{"formula": "near-interface O vacancy in Al2O3/Al0.25Ga0.75N(0001)", "case": "3.6 Å into the amorphous Al2O3 from interface 1, the Ga face, (0001), of Al0.25Ga0.75N against Al2O3, at a site bonded to 3 Al", "xc": "HISS", "remark": "one site in one model; shallow levels aren't counted; includes a wider rearrangement of the stack; a lower structure may be missing", "equilibrium charge state with E_F = E_VBM of Al0.25Ga0.75N [e]": 2, "q (E_F at Al0.25Ga0.75N CBM) [e]": 0.00}